First-principles data

Mg6AuZn5 (P2/m) by DFT (r2SCAN) -> imaginary part of the interband dielectric function at 0.5 eV 75, imaginary part of the interband dielectric function at 0.75 eV 69, imaginary part of the interband dielectric function at 1 eV 81, imaginary part of the interband dielectric function at 1.25 eV 48, imaginary part of the interband dielectric function at 1.5 eV 24, imaginary part of the interband dielectric function at 2 eV 8.3
Fr2EuCl4 (I4/mmm) by hybrid DFT (HSE06) -> calculated minimum vertical gap between the valence and conduction bands 2.61 eV, calculated E_gap with SO coupling 2.31 eV
RbPbInTe3 (Cmcm) by r2SCAN+rVV10 -> shortest In–Te bond length 2.76 Å, shortest Pb–Te bond length 3.23 Å, shortest Rb–Te bond length 3.69 Å
Sr3Pt2Sn4 (C2/m) by DFT (r2SCAN) -> average Bader volume of Sr 20.4 Å^3, average Bader volume of Pt 30.9 Å^3, average Bader volume of Sn 31.8 Å^3